{"compound": "InP (indium phosphide)", "system": "+1% uniaxial strain along [111]", "method": "Vashishta (force field)", "frequency of the lowest Γ-point optical mode (negative values denote imaginary frequencies) [1/cm]": 315.1}
{"compound": "B4P2AsSb", "space_group": "Pmm2, #25", "method": "GFN1-xTB (tight binding)", "frequency of the lowest Γ-point optical mode (negative values denote imaginary frequencies) [1/cm]": 115.2}